Computed values

Sc$_{4}$Rh$_{7}$As$_{6}$ [Im$\bar{3}$m]
functional: r2SCAN
volume: 15.9 Å³/atom

O3-NaVO$_{2}$
functional: r2SCAN
volume: 10.3 Å³/atom

Ta$_{5}$Se$_{8}$ [P6$_{3}$/mmc]
functional: r2SCAN+rVV10
volume: 20.7 Å³/atom

CsReO$_{4}$ (cesium perrhenate) [P2$_{1}$/c]
functional: PBE0
volume: 23.8 Å³/atom